Calculated properties

Formula; Symmetry; Case; Theory; Remark; Result; expt.
monoclinic Co-Pd-Ni compound Co2Pd2Ni5; C2/m; -; HSE06; doubtful: it relaxed to a cell whose proportions differ from the given one's by over 8%; magnetic moment per atom 1.0 μ_B/atom; -
tetragonal Ca-Pd-Zn compound CaPd4Zn2; I4/mmm; -; r2SCAN; -; formation energy per atom -0.5 eV per atom; -
orthorhombic Cd2OSe(100) surface; Cmc21; 3.7 Å thick; r2SCAN; -; electron affinity 3.9 eV; -
tetragonal CaRuB (calcium ruthenium boride); P4/nmm; -; WC; -; electronic DOS in a window of about ±0.4 eV centered on the Fermi energy 0.581 states/eV per atom; -
monoclinic TeSe2; C2/m; 2D sheet, 4 ML; r2SCAN+rVV10; -; valence band maximum below the vacuum level 4.9 eV; -
trigonal In3N2As; P3m1; S_N (site 1 of 2), substituted fraction x = 1/8; vdW-DF-cx; -; electronic DOS in a window of about ±0.4 eV centered on the Fermi energy 0.157 states/eV per atom; -
CsHSe; R3m; -; PET-OMat-S (machine-learned potential); -; formation energy per atom -0.7 eV per atom; CsHSe (Pm-3m): formation enthalpy -36.7 kcal/mol, or -0.53 eV/atom (298 K)
hexagonal Mo2Ga2C (molybdenum gallium carbide); P63/mmc; Al_Ga, substituted fraction x = 1/16; r2SCAN; -; ΔE_sub 0.0 eV; -